Calculated properties

Calculations on InCrFBr₂ in P4/mmm with DFT-PBEsol yield a density of states within about 0.4 eV of the Fermi level of 0.171 states/eV per atom, a spin polarisation near the Fermi level of 97.94 % and a largest spin moment on one atom of 3.191 μB. Calculations on a neutral Mg vacancy (VMg) in MgAl₂Se₄ in I4̄ (cell size N_atoms = 35) with r2SCAN+rVV10 yield a net spin moment of the cell of 2 μB and a largest spin moment on one atom of 0.252 μB. With DFT-PBEsol, we obtain for Mg on the Pd site (MgPd) in Pd₃In₇ in Im3̄m (site fraction 1/12) a density of states within about 0.4 eV of the Fermi level of 0.230 states/eV per atom. With SCAN, we obtain for the (100) surface of CsNaHgTe2 in I-4m2 (11.9 Å film) a calculated smallest direct gap of 0.687 eV. With DFT-r2SCAN, we obtain for Nb₆Mo₅Co in C2/m a density of states within about 0.4 eV of the Fermi level of 0.636 states/eV per atom. Calculations on the LiSnBr₃ (010) surface in P2₁/m (8.6 Å thick film) with optB88-vdW yield an electron affinity of 3.42 eV. Calculations on AuAsO4 in I-4 with DFT-HSE06 yield a lattice constant a of 6.042 Å, a lattice constant c of 4.563 Å, a density of 6.697 g/cm³, a mean distance to the nearest neighbour of 1.750 Å and a mean distance from As to its 4 nearest neighbours of 1.704 Å. With DFT-HSE06, we obtain for a neutral Se vacancy (VSe) (site 4 of 5) in NbW₃S₃Se₅ in Pm (cell size N_atoms = 24) (remark: doubtful: the average over energy may be far from the value at the Fermi level itself, and can even change the other way) a density of states within about 0.4 eV of the Fermi level of 0.126 states/eV per atom. Calculations on Fe substituting for V in 1T-VS2 in P-3m1 (25% Fe) with r2SCAN+rVV10 (remark: doubtful) yield a density of states within about 0.4 eV of the Fermi level of 0.345 states/eV per atom, a spin polarisation near the Fermi level of 69.95 %, a net spin moment of the cell of 1.041 μB and a largest spin moment on one atom of 1.224 μB. With DFT (LDA), we obtain for an ultrathin sheet of Hf₂SSe₃ a calculated widest gap near the Fermi level of 0.675 eV and a calculated gap between filled and empty levels of 0.675 eV. With DFT-PBEsol, we obtain for the (001) facet of sanguite (KCuCl₃) (8.6 Å thick film) (remark: not the ground state; doubtful) an electron affinity of 5.67 eV. With DFT-r2SCAN, we obtain for the Sc₆FeSe₂ (101̄0) surface in P6̄2m (19.0 Å thick film) a surface energy of 0.66 J/m2. Calculations on Sb on the As site (SbAs) in Ta₄InC₂As in P6̄m2 (site fraction 1/4) with DFT-PBEsol yield a substitution energy of 1.66 eV. Calculations on NaLi2CrO4 in I-42m with DFT-r2SCAN yield a magnetic moment of 0.12 μB/atom. With DFT (LDA), we obtain for vanadium on the Sn site in CdI2-type SnSe₂ (x_V = 11.1%) (remark: doubtful: the moment doesn't fit the electron count, so bands are partly filled on this k-mesh) a net spin moment of the cell of 1.113 μB and a largest spin moment on one atom of 1.124 μB. With DFT-r2SCAN, we obtain for a neutral Br vacancy (site 2 of 2) in Cs2AsBr5 in I4mm (32-atom cell, from the pure elements) a formation energy of 1.75 eV.